Calculations on BaNi2As2 in P4/mmm with r2SCAN (remark: the magnetic order is undecided) yield a max. atomic moment of 0.54 Bohr magnetons, a spontaneous magnetization of 0.00 T, a Fermi-level spin polarization magnitude of 0.0 % and a lowest energy among non-FM spin configurations, referenced to FM of -1 meV per magnetic atom.

With HSE06, we obtain for Cl1 I1 Rb1 in I4/mmm, #139 a computed minimum direct band gap of 2.94 eV.

With r²SCAN+U, we obtain for a neutral oxygen-site vacancy in Mn1 O3 Sr1 in Pm-3m, #221 (O-rich) a formation enthalpy of 1.96 eV.

Calculations on chalcopyrite CuGaTe2 in I-42d with a search for surface states (r²SCAN) yield a computed surface band gap of 0.72 eV.

With optB86b-vdW, we obtain for Bi1 F32 Sn7 in P4/mmm, #123 a ΔHf of -2.40 eV per atom.

With r2SCAN, we obtain for a Ni1 Pt1 Si1(101) slab in Pnma, #62 (no spin) an electron work function of 5.12 eV.

With r2SCAN, we obtain for Ir1 La1 Si3 in I4mm, #107 a magnetic moment of 0.00 μB per atom.

Calculations on a Cu1 N1 Ra1(100) slab in P4_2/mmc, #131 with r²SCAN+rVV10 yield a surface energy γ of 0.68 J/m2.

With r2SCAN, we obtain for As2 Ge1 Mg1 in I-42d, #122 a mean atomic volume of 24.7 A^3/atom.

With r2SCAN, we obtain for beta-Cd3TeO6 a crystallographic density Dx of 6.88 g/cm³, a formation energy with respect to competing phases of -60 meV/atom and an atomisation energy per atom of 3.57 eV per atom.

Calculations on Ba3MgNb2O9 in P-3m1 with r2SCAN yield an electronic dielectric permittivity εel (r2SCAN meta-GGA) of 4.49.

With HSE06, we obtain for CaSn(BO3)2 in R-3 a computed bandgap energy of 5.96 eV.